aqueous Si(SiH3)2F-H + H2O reaction (Si-H cleavage, Si cluster model), 3 further explicit waters, in pure water, associative path by r2SCAN-D4/SMD//B3LYP-D4 (remark: this method missed its lab check; the change with temperature is unreliable) → log10 of the per-bond transition state theory rate in s⁻¹ at 80 °C in pure H2O 3.0, log10 of the per-bond transition state theory rate in s⁻¹ at 160 °C in pure H2O 3.3
breaking of the Si–N linkage by the HF2⁻ ion in water for hydrogen-rich nitride or polysilazane modeled as the SiH2(NH2)-NHSiH3 cluster, 3 further explicit waters, etchant at 1 mol/L, associative path by PBE0-D3(BJ)/SMD//B3LYP-D4 (remark: this method missed its lab check; the change with temperature is unreliable; probably overstates the barrier, as another protonated group would leave first; ωB97M-V's Si-N barriers are far below those from measured etch rates) → lg(k/s⁻¹) per bond from Eyring theory at 80 °C and c(etchant) = 1 mol/L 5.7
aqueous-phase Si–N bond breaking by H3PO4 in silicon nitride modeled by the Si(NH2)2(OH)-NH2 cluster, 3 further explicit waters, etchant at 1 mol/L, associative path by LC-ωPBE-D3(BJ)/SMD//B3LYP-D4 (remark: this method missed its lab check; the change with temperature is unreliable; ωB97M-V's Si-N barriers are far below those from measured etch rates) → lg(k/s⁻¹) per bond from Eyring theory at 80 °C and c(etchant) = 1 mol/L 5.8, lg(k/s⁻¹) per bond from Eyring theory at 160 °C and c(etchant) = 1 mol/L 7.3
aqueous-phase Si–N bond breaking by H2SO4 in silicon nitride modeled by the SiF3-N(SiH3)2 cluster, 3 further explicit waters, etchant at 1 mol/L, its parts already together, associative path by ωB97M-V/C-PCM//B3LYP-D4 (remark: this method missed its lab check; the change with temperature is unreliable; ωB97M-V's Si-N barriers are far below those from measured etch rates) → base-10 logarithm of the per-bond Eyring rate in s⁻¹ at 80 °C and a pre-associated etchant concentration of 1 mol L⁻¹ 3.6, base-10 logarithm of the per-bond Eyring rate in s⁻¹ at 160 °C and a pre-associated etchant concentration of 1 mol L⁻¹ 3.2
H3O⁺-mediated Si–N hydrolysis in the SiN_x cluster model Si(NHSiH3)2(NH2)-NH2 in aqueous acid, 3 further explicit waters, etchant at 1 mol/L, associative path by LC-ωPBE-D3(BJ)/SMD//B3LYP-D4 (remark: this method missed its lab check; the change with temperature is unreliable; the vibrations don't confirm a saddle; ωB97M-V's Si-N barriers are far below those from measured etch rates) → lg(k/s⁻¹) per bond from Eyring theory at 80 °C and c(etchant) = 1 mol/L 9.0, lg(k/s⁻¹) per bond from Eyring theory at 160 °C and c(etchant) = 1 mol/L 9.1
aqueous cleavage of the Si-N bond of Si(NH2)3-NHSiH3 (a cluster model of silicon nitride) by HO2⁻ (keeping its O-O bond), 3 further explicit waters, etchant at 1 mol/L, associative path by r2SCAN-D4/SMD//B3LYP-D4 (remark: this method missed its lab check; the change with temperature is unreliable; ωB97M-V's Si-N barriers are far below those from measured etch rates) → lg(k/s⁻¹) per bond from Eyring theory at 80 °C and c(etchant) = 1 mol/L 4.1
breaking of the Si-N bond in a cluster model of SiCN, Si(NH2)3-N(CH3)SiH3, by HF with H3O⁺ participation in the aqueous phase, 3 further explicit waters, etchant at 1 mol/L, its parts already together, associative path by ωB97M-V/C-PCM//B3LYP-D4 (remark: this method missed its lab check; the change with temperature is unreliable; probably overstates the barrier, as another protonated group would leave first; a lower path may exist; ωB97M-V's Si-N barriers are far below those from measured etch rates) → base-10 logarithm of the per-bond Eyring rate in s⁻¹ at 80 °C and a pre-associated etchant concentration of 1 mol L⁻¹ 6.0
Si-C cleavage by OH⁻(aq) in Si(CH2SiH3)2F-CH2SiH3 (cluster model for SiC or SiCO), 3 further explicit waters, etchant at 1 mol/L, associative path by ωB97M-V/C-PCM//B3LYP-D4 (remark: this method missed its lab check; the change with temperature is unreliable) → lg(k/s⁻¹) per bond from Eyring theory at 80 °C and c(etchant) = 1 mol/L -2.7
Si–Si oxidation reaction between the HO2⁻ anion and the SiH2(OH)–SiH2SiH3 molecular cluster model of silicon in water, 3 further explicit waters, etchant at 1 mol/L, multistep oxidation by r2SCAN-D4/SMD//B3LYP-D4 (remark: this method missed its lab check; the change with temperature is unreliable) → lg(k/s⁻¹) per bond from Eyring theory at 80 °C and c(etchant) = 1 mol/L 8.4
Si–O bond scission in aqueous Si(OSiH3)(OH)F-OSiH3, a molecular model of SiO2, by H2O with the aid of H3PO4, 3 further explicit waters, etchant at 1 mol/L, associative path by LC-ωPBE-D3(BJ)/SMD//B3LYP-D4 (remark: this method missed its lab check; the change with temperature is unreliable) → lg(k/s⁻¹) per bond from Eyring theory at 80 °C and c(etchant) = 1 mol/L 1.3, lg(k/s⁻¹) per bond from Eyring theory at 160 °C and c(etchant) = 1 mol/L 1.3
the aqueous cleavage of the Si-Br bond of SiH2(SiH3)-Br (a cluster model of silicon after a halogen's etch) by HF2⁻, 3 further explicit waters, etchant at 1 mol/L, associative path by ωB97M-V/C-PCM//B3LYP-D4 (remark: this method missed its lab check; the change with temperature is unreliable; rough, as its top isn't a saddle) → lg(k/s⁻¹) per bond from Eyring theory at 80 °C and c(etchant) = 1 mol/L 6.3
hydrolytic cleavage of the indium–arsenic bond of the InAs model compound InCl2(H2O)-AsH2 by H2O in an aqueous medium, 3 further explicit waters, in pure water, hydrolysis by LC-ωPBE-D3(BJ)/SMD//B3LYP-D4 (remark: this method missed its lab check; the change with temperature is unreliable; the metal has fewer neighbors than in many solids, so may react far more easily than its film; the metal may hold too few waters; ωB97M-V's barriers on metals are below measured ones) → log10 of the per-bond transition state theory rate in s⁻¹ at 80 °C in pure H2O 1.1, log10 of the per-bond transition state theory rate in s⁻¹ at 160 °C in pure H2O 1.6
Ge–O bond-breaking reaction of the GeO2 model cluster Ge(OH)3-OGe(OH)3 with AcOH in water, 3 further explicit waters, etchant at 1 mol/L, associative path by r2SCAN-D4/SMD//B3LYP-D4 (remark: this method missed its lab check; the change with temperature is unreliable) → lg(k/s⁻¹) per bond from Eyring theory at 80 °C and c(etchant) = 1 mol/L 5.8
aqueous cleavage of the Ge-O bond of Ge(GeH3)3-OGeH3 (a cluster model of germanium's native oxide) by OH⁻, 3 further explicit waters, etchant at 1 mol/L, associative path by LC-ωPBE-D3(BJ)/SMD//B3LYP-D4 (remark: this method missed its lab check; the change with temperature is unreliable; rough, as its top isn't a saddle) → lg(k/s⁻¹) per bond from Eyring theory at 80 °C and c(etchant) = 1 mol/L 5.6
Si–Si bond rupture in aqueous medium with H2F3⁻ as the etching species (silicon represented by the cluster Si(SiH3)(OH)2–SiH3), 3 further explicit waters, etchant at 1 mol/L, associative path by PBE0-D3(BJ)/SMD//B3LYP-D4 (remark: this method missed its lab check; the change with temperature is unreliable) → lg(k/s⁻¹) per bond from Eyring theory at 80 °C and c(etchant) = 1 mol/L 3.3
the aqueous cleavage of the Sn-O bond of Sn(OH)3-OSn(OH)2CH3 (a cluster model of a tin-oxo resist) by F⁻, 3 further explicit waters, etchant at 1 mol/L, a path on which the metal first binds the new group by PBE0-D3(BJ)/SMD//B3LYP-D4 (remark: this method missed its lab check; the change with temperature is unreliable; the metal has fewer neighbors than in many solids, so may react far more easily than its film; the metal may hold too few waters; ωB97M-V's barriers on metals are below measured ones; forms with a further bridge, which can be much lower, were left out) → lg(k/s⁻¹) per bond from Eyring theory at 80 °C and c(etchant) = 1 mol/L 7.1